When Sn on Zn's site in zinc-blende ZnSe (F-43m) (net spin 0 μB at charge +2 and 1 μB at charge +1) is calculated with r2SCAN + one-dimensional multiphonon theory with HSE06 coupling (remark: from an extrapolated curve; other routes probably dominate; such values missed their lab check badly, and real capture can be far faster), the direct multiphonon-emission cross section for conduction-band electron capture at 300 K, q = +2 is 3.8e-15 cm².